| crystal | case | theory | remark | result |
|---|---|---|---|---|
| (101) surface of α-cristobalite SiO<sub>2</sub> bearing 2.4 trimethylsiloxy and 2.4 OH groups per square nanometer | C atom (in C6H10; bonded to 3 H and C; one of 2 alike) of reacted 3-hexyne (turned into C7H13 (with CH3 from the slab, on Si)), coverage 0.61 per nm² | r2SCAN ΔSCF on r2SCAN+rVV10 geometries | its lab check passed, but had no case like this; one of several forms of this termination; other products may be lower | C 1s core-level binding energy (CLBE, from the surface's pre-adsorption vacuum level, aligned to one measured peak) 289.12 eV |
| 0.25 ML O(hcp)/Ru(0001)-(2×2) | C atom (bonded to 3 H and Al, and to Ru of the surface) of intact adsorbed AlMe3, coverage 0.99 per nm² | RPBE ΔSCF on r2SCAN+rVV10 geometries | its lab check passed, but had no case like this; partly dissociated, with a bond stretched by over 18%; at best metastable, as a reacted form is lower | C 1s XPS peak position on a Fermi-referenced binding-energy scale calibrated with one measured line 283.57 eV |
| pristine monoclinic HfO<sub>2</sub>(-111) | C atom (in C2H6N; bonded to 3 H and N; one of 2 alike) of the adsorbed product of the step HfCp(NMe2)3 → Hf(C5H5)(NMe2)2* + NMe2*, coverage 0.76 per nm² | r2SCAN ΔSCF on r2SCAN+rVV10 geometries | its lab check passed, but had no case like this; the product may have lower forms | C 1s core-level binding energy (CLBE, from the surface's pre-adsorption vacuum level, aligned to one measured peak) 289.95 eV |
| Mo(110)-(2×1) with 0.5 ML of O in threefold hollow sites | C atom (in C4H10Al; bonded to 2 H, C and Al; one of 2 alike) of reacted AlEt3 (split into C4H10Al (on O) and C2H5 (on Mo)), coverage 0.89 per nm² | r2SCAN ΔSCF on r2SCAN+rVV10 geometries | its lab check passed, but had no case like this; other products may be lower | C 1s XPS peak position on a Fermi-referenced binding-energy scale calibrated with one measured line 283.16 eV |
| a-Al<sub>2</sub>O<sub>3</sub> (7.2 OH/nm²) | C atom (bonded to O and Co; one of 2 alike) of intact adsorbed CoCp(CO)2, coverage 0.90 per nm² | r2SCAN ΔSCF on r2SCAN+rVV10 geometries | its lab check passed, but had no case like this; one small patch, and a learned potential made the glass; the surface is metastable, as it has a lower form | C 1s core-level binding energy (CLBE, from the surface's pre-adsorption vacuum level, aligned to one measured peak) 292.93 eV |